Computed values

diamond cubic Si (Fd-3m), boron–nickel defect pair (B_Si–Ni_i), charge 0, spin 1/2, about Cs symmetry, nucleus: Si with 4 Si at 2.35 to 2.38 Å, 4.4 Å from the atom with the most spin, mean of 2 alike
functional: PBEsol on HSE06 geometries
remark: another electronic state than HSE06's
net spin on the atom (in its Voronoi cell): 0.004 electrons

zinc-blende AsGa (F-43m), sulfur–hydrogen defect pair (S_As–H_i), charge +1, spin 1/2, about C3v symmetry, nucleus: As with 4 Ga at 2.44 to 2.45 Å, 8.52 Å from the atom with the most spin, mean of 3 alike
functional: PBEsol on HSE06 geometries
remark: this charge is never the stable one
net spin on the atom (in its Voronoi cell): 0.016 electrons